At the r2SCAN meta-GGA level, a neutral zirconium antisite on the hafnium site (site 2 of 2) in ordered Hf0.75Zr0.25O2 (I-42m) (48-atom host supercell, chemical potentials taken from the elemental phases) (remark: doubtful) shows an E_form of 0.10 eV.

At the DFT (PBE) level, a neutral zirconium vacancy in ordered Hf0.5Zr0.5N (P-6m2) (36-atom host supercell, chemical potentials taken from the elemental phases) shows an E_form of 3.70 eV.

At the SevenNet-l3i5+D3(BJ) (machine-learned potential) level, a neutral Mg vacancy in MgZnTe2 (Pmn21) (32-atom cell, from the pure elements) shows an E_form of 2.50 eV.

According to DFT (PBEsol), neutral fluorine at an interstitial site in ordered Mg0.25Cd0.25Zn0.5S (P3m1) (+1.5% biaxial (0001) strain, 32-atom supercell, elemental reference states) has an E_form of -1.96 eV.

At the DFT (PBEsol) level, a neutral native nitrogen interstitial in TaWN2 (P-6m2) (36-atom host supercell, chemical potentials taken from the elemental phases) shows an E_form of 3.40 eV.

According to rev-vdW-DF2, a neutral cobalt antisite on the silicon site (10-fold site) in NiCoSi4 (R-3m) (24-atom host supercell, chemical potentials taken from the elemental phases) (remark: doubtful: it includes the strain energy of another functional's geometry) has an E_form of 1.09 eV.

At the PBE+D3 level, a neutral Li vacancy in LiHg2Bi (Fm-3m) (32-atom cell, from the pure elements) (remark: doubtful: it includes the strain energy of another functional's geometry) shows an E_form of 1.09 eV.

According to LAK, a neutral Zr-on-Ti antisite in ZrTiN2 (R-3m) (28-atom cell, from the pure elements) (remark: doubtful: it includes the strain energy of another functional's geometry) has an E_form of 0.36 eV.

According to PBE+D3(BJ), neutral hydrogen at an interstitial site in ordered W0.5Mo0.5Te2 (P2_1/m) (24-atom host supercell, chemical potentials taken from the elemental phases) has an E_form of 0.43 eV.

According to DFT-LDA, a neutral Ga vacancy (4-fold site) in YPtGa3 (I-4m2) (25-atom cell, from the pure elements) (remark: doubtful: it includes the strain energy of another functional's geometry) has an E_form of 0.83 eV.

At the r²SCAN+D4 level, neutral copper at an interstitial site in InTe (P-6m2) (Te-rich limit, 32-atom supercell) (remark: doubtful: it includes the strain energy of another functional's geometry) shows an E_form of 1.58 eV.

According to DFT (PBEsol), a neutral Ni vacancy (site 1 of 2) in CoNi3Si8 (Cmmm) (24-atom cell, from the pure elements) (remark: doubtful: it includes the strain energy of another functional's geometry) has an E_form of 2.85 eV.

According to LCBOP (force field), a neutral vacancy (site 1 of 2) in C (R-3m) (36-atom host supercell, chemical potentials taken from the elemental phases) (remark: doubtful: it includes the strain energy of another functional's geometry) has an E_form of 7.91 eV.

According to SevenNet-l3i5 (machine-learned potential), neutral hydrogen at an interstitial site in Bi2Mg2Ca (P-3m1) (30-atom host supercell, chemical potentials taken from the elemental phases) has an E_form of 0.48 eV.

At the PBE+D3(BJ) level, a neutral sulfur vacancy (site 7 of 7) in ordered WS1.75Te0.25 (P3m1) (36-atom host supercell, chemical potentials taken from the elemental phases) shows an E_form of 3.61 eV.

At the WC level, a neutral manganese antisite on the sulfur site in FeMn2SSe2 (P3m1) (24-atom host supercell, chemical potentials taken from the elemental phases) (remark: doubtful: it includes the strain energy of another functional's geometry) shows an E_form of 1.99 eV.

At the MACE-MPA-0 (machine-learned potential) level, neutral lithium at an interstitial site in cubic RuTe2 (Te-rich limit, 24-atom supercell) shows an E_form of 1.26 eV.

According to DFT (PBE), a neutral C vacancy in rhodochrosite (MnCO3) (R-3c) (40-atom cell, from the pure elements) has an E_form of 3.32 eV.

According to PET-OMat-S+D3(BJ) (machine-learned potential), a neutral Ge vacancy (site 2 of 2) in Ge3SiO8 (P2/m) (48-atom cell, from the pure elements) has an E_form of 11.57 eV.

According to DFT (PBE), a neutral lithium vacancy in BiNbLi2O6 (R-3) (40-atom host supercell, chemical potentials taken from the elemental phases) (remark: doubtful: it includes the strain energy of another functional's geometry) has an E_form of 5.07 eV.

At the PET-OMat-S (machine-learned potential) level, a neutral Fe vacancy in FeAl (Pm-3m) (32-atom cell, Fe-rich) shows an E_form of 0.81 eV.

According to r2SCAN meta-GGA, a neutral oxygen vacancy (site 2 of 4) in ordered Hf0.25Zr0.5Ti0.25O2 (Cmm2) (24-atom host supercell, chemical potentials taken from the elemental phases) has an E_form of 6.94 eV.

At the DFT (PBEsol) level, a neutral silicon vacancy in FeB-type ZrSi (Si-rich limit, 32-atom supercell) shows an E_form of 3.16 eV.

According to PET-OMat-S (machine-learned potential), a neutral ruthenium antisite on the molybdenum site in CoRuMo2 (P4/mmm) (32-atom host supercell, chemical potentials taken from the elemental phases) has an E_form of -0.04 eV.